Computed values

Calculations on the reaction Si-Si + HCl → Si-Cl + H-Si of one molecule with one Si-Si bond in amorphous hydrogenated silicon carbide (a-SiC:H) containing 42 at.% hydrogen (Si40C44H60 model) (at one 2.4 Å bond selected for low transition-state energy, attacked Si coordinated by 3 C and 1 Si, leaving Si by 3 C and 1 Si, its other bonds at 96°, 101° and 118° to the breaking bond) with transition-state theory on r2SCAN+rVV10 (remark: not checked against measurements; the glass is a bond-switching model; may be several orders of magnitude too high; no tunnelling or back reaction) yield a log₁₀ of the elementary-step rate constant in s⁻¹ once the molecule has reached the bond, at 25 °C of 3.5 and a log10 of the reaction rate per bond in s⁻¹ at 25 °C, in equilibrium with the gas at 1 bar of 1.4. With r2SCAN, we obtain for the O-C pair (O_{i}–C_{Si}) in diamond cubic silicon in Fd-3m (charge 0, Cs symmetry, local vibrational mode: the 2nd highest of 5) a harmonic isotope shift ν(¹³C) − ν(¹²C) for substitution of the defect C atom of -18.1 1/cm and an isotopic shift Δν in the harmonic approximation (³⁰Si relative to ²⁸Si at a site 1.61 Å from the O of the defect) of -3.2 1/cm. With B2GP-PLYP-D3(BJ)//ωB97X-D3(BJ), we obtain for P–CF3 bond cleavage in gas-phase P(CF3) (remark: not checked against measurements) a dissociation energy at 0 K of 2.53 eV. With r2SCAN+rVV10, we obtain for a surface Si atom (bonded to Si and 2 Ge; 0.9 Å below the surface's top heavy atom; one of 2 alike) of uncovered (100) face of Si0.5Ge0.5, reconstructed into asymmetric dimers with primitive (2×2) periodicity (remark: one random arrangement of the alloy) a Si–Si bond length of 2.32 angstrom, a Si-Ge bond length (min) of 2.36 angstrom and a maximum bond distance r_max(Si–Ge) of 2.45 angstrom. Calculations on an O vacancy with added F (charge +1; 0.8 Å into the amorphous InGaZnO4 from the interface; nearest its centre are F at 0.0 Å, Zn at 2.0 Å and Ga at 2.1 Å) in a stack of amorphous InGaZnO4 capped with amorphous HfO2 with PBEsol on HSE06 geometries (remark: atoms' shifts narrowly missed their lab check; one small model of the interface; includes a wider rearrangement of the stack; atoms move off their sites) yield a defect-induced initial-state Zn 2p core-level shift for one atom 2.0 Å from the defect center of 0.02 eV, a defect-induced initial-state Ga 2p core-level shift for one atom 2.1 Å from the defect center of 0.25 eV, a defect-induced initial-state Hf 4f core-level shift for one atom 2.3 Å from the defect center of 0.27 eV, a defect-induced initial-state O 1s core-level shift for one atom 2.5 Å from the defect center of 0.25 eV, an initial-state ΔBE(O 1s) due to the defect (single atom, lower ΔBE of 2 site types 2.7 Å from defect center) of 0.17 eV and a defect-induced initial-state O 1s binding-energy shift for one atom 2.7 Å from the defect center (higher-valued of 2 site types at that distance) of 0.28 eV. Calculations on face-centred cubic iridium (110) surface carrying one chlorine adatom per surface cell (slab supercell with a 125 Å² surface area per side) with r2SCAN yield a mean Ir-Cl bond length between added atoms and substrate of 2.38 angstrom. With rev-vdW-DF2 on r2SCAN+rVV10 geometries, we obtain for the reaction Si-H + HBr → Si-Br + H2 of one molecule with one Si-H bond in Si36N22C28H54 model of a-SiCN:H at 39 at% H (attack at Si bearing 1 H and 3 N, leaving H attached to 1 Si, one 1.47 Å bond chosen as representative) (remark: barely checked against measurements; the glass is a bond-switching model; probably about 0.2 eV too low, to judge by coupled cluster on molecules) a reaction barrier measured from the free molecule and the empty glass of 0.86 eV and a barrier height from the molecule's lowest-energy configuration adjacent to the bond of 1.40 eV. Calculations on the gas-phase dissociative electron attachment e⁻ + RuOBr → RuO + Br⁻ with ωB97M-V//ωB97X-D3(BJ) (remark: not checked against measurements; a ground state's spin is unsure) yield a thermodynamic energy threshold E_thr at 0 K of -0.18 eV. With r2SCAN + Landauer transport, we obtain for the fcc Cu(111) / 7 atomic planes of Ta-terminated WC-type TaN(0001) / fcc Cu(111) junction (layers given from bottom to top, coincidence supercell of 4:3:4 surface cells, strain ≤ 0.4%, close-packed directions rotated by 30° then 30° from one crystal to the next, leads in twin orientation) (remark: this method missed its lab check on sharp joins of pure metals; an idealized interface; tunneling, so only an order of magnitude) a specific resistance of 188 fΩ m², an electron reflection coefficient R (mean) of 99.5 % and a conductance per area from the Landauer formula of 0.005300 ×10¹⁵ S/m². Calculations on scission of surface-bound Al(C2H5)F2 into surface-bound AlF2 and C2H5 on the Al/Ir termination of IrAl(110) with harmonic transition-state theory on r2SCAN+rVV10//rev-vdW-DF2 (remark: the same calculation in rev-vdW-DF2 missed its lab check on barriers; the saddle has no imaginary mode on a rigid slab; an earlier saddle may be higher) yield a base-10 logarithm of the forward reaction rate constant in s⁻¹ at 200 °C of 11.7, a base-10 logarithm of the forward reaction rate constant in s⁻¹ at 300 °C of 11.8, a base-10 logarithm of the forward reaction rate constant in s⁻¹ at 400 °C of 11.9, a log10 of the reverse rate constant in s⁻¹ at 300 °C, per site at unit coverages of 9.3 and a log10 of the reactive sticking probability at 300 °C of 0.0. With PBEsol, we obtain for wurtzite-structure AlN containing 16.7 at.% calcium and 16.7 at.% zirconium relative to total cations ((0001) film, equibiaxial strain +2%, one SQS realization, cell contents Al32Ca8Zr8N48) (remark: not checked against measurements) a low-frequency dielectric constant for E ⊥ c, clamped cell of 11.16 and a static dielectric constant parallel to c at constant strain, ε∥^S of 15.04. Calculations on the sublimation 1/4 Zn4(OCH2tBu)4(Et)4(s) → ZnC7H16O(g) (molecular crystal, space group P42/n, 2 formula units per primitive cell) with PBE0-D4//rev-vdW-DF2 (remark: the same calculation in rev-vdW-DF2 missed its lab check on differences between like compounds) yield a static energy of sublimation ΔE_sub, phonons and molecular vibrations excluded of 153.3 kJ/mol and a sublimation enthalpy ΔH_sub at 298 K of 148.7 kJ/mol. Calculations on the ring-opening step C6(ring, ad) → C6(chain, ad) at the Rh(211) surface (chain-C6: a chain of bare carbon atoms, ring-C6: a ring of bare carbon atoms) with harmonic transition-state theory on rev-vdW-DF2 (remark: this method missed its lab check on barriers) yield a base-10 logarithm of the forward reaction rate constant in s⁻¹ at 200 °C of 6.2, a base-10 logarithm of the forward reaction rate constant in s⁻¹ at 300 °C of 7.5, a base-10 logarithm of the forward reaction rate constant in s⁻¹ at 400 °C of 8.4 and a decadic logarithm of the backward rate coefficient in s⁻¹ at 300 °C of -5.5. Calculations on Lu3BC3 in Cmcm (r2SCAN-optimized geometry with lattice parameters a < b < c) with r2SCAN+SOC + Boltzmann transport with a constant relaxation time (remark: the same calculation in r2SCAN missed its lab check on Hall coefficients for a constant mean free path) yield an ordinary RH at 295 K (H ∥ a, low-field limit, negative if electron-like) of -16.7 ×10⁻¹⁰ m³/C, a weak-field ordinary Hall coefficient at 295 K with the magnetic field along the b axis of -13.0 ×10⁻¹⁰ m³/C, a low-field ordinary RH (295 K, H ∥ c) of 29.9 ×10⁻¹⁰ m³/C and an ordinary ⟨RH⟩ (295 K, B → 0, orientation average) of 0.069 ×10⁻¹⁰ m³/C. With TASK on r2SCAN geometries, we obtain for SnO2 (tetragonal, P42/mnm) with 2.08% Ti occupancy of the Sn site (5.7×10²⁰ cm⁻³) (periodic neutral impurities, r2SCAN lattice of the undoped host, spin-orbit coupling neglected) (remark: not checked against measurements) a mean energy of the second-lowest Ti d level in the conduction band (above the valence band edge) of 3.86 eV, a bottom of the second-lowest Ti d level in the conduction band (above the valence band edge) of 3.78 eV, a top of the second-lowest Ti d level in the conduction band (above the valence band edge) of 3.90 eV, a filling of the second-lowest Ti d level in the conduction band of 0.0 % and a share on Ti of the second-lowest Ti d level in the conduction band of 79 %. Calculations on the vacancy-Mg pair (V_{C}–Mg_{Si}) in 4H-silicon carbide (hk configuration, Si(h) and C(k) sites, total magnetic moment 1 μ_B for q = +1 and 0 μ_B for q = 0) with r2SCAN (remark: such energies were too low in their lab check) yield an Eem for electron capture at q = +1 (vertical, if radiative) of 2.21 eV and a vertical optical ionization energy, hole to the valence band, initial charge state +1 of 0.40 eV.